low-density a-InGaZnO₄ model with ρ = 5.53 g·cm⁻³, O atom (bonded to 1 In, 1 Ga and 2 Zn; 3.34 Å from the defect) at interstitial H (charge +1; as a hydroxyl; nearest metals In at 2.6 Å, In at 2.6 Å, Ga at 2.8 Å, Zn at 3.1 Å and In at 3.1 Å) by LAK on r2SCAN geometries (remark: such values missed their lab check; a learned potential made the glass; includes a lasting rearrangement of the glass) -> ¹⁷O QCC (C_Q) 1.36 MHz